NiIr2Se4 (Fd-3m), 193Ir Mössbauer spectrum by DFT (r2SCAN) => δ_IS (Ir, rel. to Ir metal) -0.52 mm/s
Sc2Mn4Al3C3 (C2/c) by DFT (r2SCAN) => ΔE_f -0.40 eV atom⁻¹
Pa2ScB6C3 (P6/mmm) by DFT (r2SCAN) => L* value 73, colour parameter a* 0.00, yellowness (b*) 5, chroma (C*_ab) 5
LaRh3B2 (P6/mmm) by DFT (r2SCAN) => intraband plasma frequency 4.98 eV, √⟨v_F²⟩ 5.06 ×10⁵ m/s, resistivity–mean free path product (ρλ) 10.9 ×10⁻¹⁶ Ω m², smallest principal plasma frequency 3.39 eV, ω_p,max 7.16 eV, product of resistivity and electron mean free path along the most favourable axis 5.53 ×10⁻¹⁶ Ω m²
Na2Pt3O8 (C2/m) by DFT (r2SCAN) => first-neighbor distance r(Pt–O) 1.96 angstrom, first-neighbor distance r(Na–O) 2.32 angstrom
MgTi3Zn4 (Pmmm) by DFT (r2SCAN) => electron occupation of the 3d subshell per titanium atom 3.2, centroid of the occupied Ti 3d PDOS (E_F = 0) -1.48 eV, electron occupation of the 3d subshell per zinc atom 9.9, centroid of the occupied Zn 3d PDOS (E_F = 0) -7.48 eV
MnCo2ZnC (P4/mmm) by DFT (r2SCAN) => ΔE_f 0.03 eV atom⁻¹
C14H10ClNO3S (P-1) by r2SCAN+rVV10 => mean net atomic charge of C from Bader analysis 0.12 e, mean net atomic charge of H from Bader analysis 0.09 e, mean net atomic charge of O from Bader analysis -1.31 e, mean net atomic charge of N from Bader analysis -1.40 e, mean net atomic charge of S from Bader analysis 3.10 e, mean net atomic charge of Cl from Bader analysis -0.26 e